Hg₃Mo₈Se₁₆ [#164] by r2SCAN+rVV10 -> compression modulus 42 GPa
Mo2Si [I4/mcm] by r²SCAN -> atomic volume 14.5 A^3/atom